| Compound | Functional | Remark | Specific heat capacity in the harmonic approximation at 100 K [J/g·K] | Specific heat capacity in the harmonic approximation at 150 K [J/g·K] | Specific heat capacity in the harmonic approximation at 200 K [J/g·K] | Specific heat capacity in the harmonic approximation at 250 K [J/g·K] | Specific heat capacity in the harmonic approximation at 300 K [J/g·K] | Specific heat capacity in the harmonic approximation at 400 K [J/g·K] |
|---|---|---|---|---|---|---|---|---|
| amorphous Ga42Si30W20In8 oxide | r2SCAN+rVV10 | a learned potential made the glass; the cells have voids | 0.191 | 0.278 | 0.346 | 0.400 | 0.443 | 0.504 |